Simulation summary

compound	symmetry	system	functional	mean distance to the nearest neighbour [Å]	distance between the film's outermost nuclei [Å]	shortest distance between two atoms [Å]
CdBe4S3Se2	R3m	(11-20) surface, 3.6 Å film	DFT-r2SCAN	2.077	2.765	1.998